Simulation summary

| crystal | space group | theory | result |
|---|---|---|---|
| TaPd | P4/nmm | r2SCAN meta-GGA | elastic compliance sum S11 + S12 at 0 K 3.41 1/TPa; S13 at 0 K -2.02 1/TPa; S33 at 0 K 5.84 1/TPa |
| GeSe2 | Fdd2 | r2SCAN+rVV10 | S11 at 0 K 28.6 1/TPa; S22 at 0 K 18.2 1/TPa; S33 at 0 K 52.7 1/TPa; S12 at 0 K -2.94 1/TPa; S13 at 0 K -17.5 1/TPa; S23 at 0 K -3.93 1/TPa |
| MnFe₂Sn₃ | Cmmm | r2SCAN meta-GGA | S11 at 0 K 6.65 1/TPa; S22 at 0 K 7.90 1/TPa; S33 at 0 K 6.48 1/TPa; S12 at 0 K -1.93 1/TPa; S13 at 0 K -0.69 1/TPa; S23 at 0 K -0.82 1/TPa |
| Ir₂Si | Pnma | r2SCAN meta-GGA | S11 at 0 K 4.20 1/TPa; S22 at 0 K 3.35 1/TPa; S33 at 0 K 4.97 1/TPa; S12 at 0 K -0.90 1/TPa; S13 at 0 K -2.16 1/TPa; S23 at 0 K -1.51 1/TPa |
| CaAl₂O(BO₃)₂ | R3̄c | r2SCAN meta-GGA | elastic compliance sum S11 + S12 at 0 K 4.46 1/TPa; S13 at 0 K -1.82 1/TPa; S33 at 0 K 7.76 1/TPa |
| forsterite (Mg₂SiO₄) | Pnma | r2SCAN meta-GGA | S11 at 0 K 5.86 1/TPa; S22 at 0 K 4.97 1/TPa; S33 at 0 K 3.40 1/TPa; S12 at 0 K -1.53 1/TPa; S13 at 0 K -0.86 1/TPa; S23 at 0 K -0.72 1/TPa |
| HfGeO4 | I41/a | r2SCAN meta-GGA | elastic compliance sum S11 + S12 at 0 K 2.02 1/TPa; S13 at 0 K -0.86 1/TPa; S33 at 0 K 3.75 1/TPa |
| Al₄CO₄ | Cmc2₁ | r2SCAN meta-GGA | S11 at 0 K 4.38 1/TPa; S22 at 0 K 7.65 1/TPa; S33 at 0 K 6.09 1/TPa; S12 at 0 K -1.76 1/TPa; S13 at 0 K -1.29 1/TPa; S23 at 0 K -2.21 1/TPa |
| Ga₂TeS₂ | I4₁md | r2SCAN+rVV10 | elastic compliance sum S11 + S12 at 0 K 13.4 1/TPa; S13 at 0 K -3.57 1/TPa; S33 at 0 K 18.5 1/TPa |
| Sr₃ScRhO₆ | R3̄c | r2SCAN meta-GGA | elastic compliance sum S11 + S12 at 0 K 3.97 1/TPa; S13 at 0 K -0.94 1/TPa; S33 at 0 K 4.14 1/TPa |
| WCo₇ | P6̄m2 | r2SCAN meta-GGA | elastic compliance sum S11 + S12 at 0 K 2.13 1/TPa; S13 at 0 K -0.89 1/TPa; S33 at 0 K 3.85 1/TPa |
| CdAs₂ | I4₁22 | r2SCAN+rVV10 | elastic compliance sum S11 + S12 at 0 K 14.9 1/TPa; S13 at 0 K -5.73 1/TPa; S33 at 0 K 14.9 1/TPa |
| alpha-NbO2 | I41/a | r2SCAN meta-GGA | elastic compliance sum S11 + S12 at 0 K 2.79 1/TPa; S13 at 0 K -1.24 1/TPa; S33 at 0 K 3.70 1/TPa |
| W₂C | P3̄1m | r2SCAN meta-GGA | elastic compliance sum S11 + S12 at 0 K 2.14 1/TPa; S13 at 0 K -1.12 1/TPa; S33 at 0 K 3.06 1/TPa |
| YAB (YAl3(BO3)4) | R32 | r2SCAN meta-GGA | elastic compliance sum S11 + S12 at 0 K 1.83 1/TPa; S13 at 0 K -0.64 1/TPa; S33 at 0 K 4.18 1/TPa |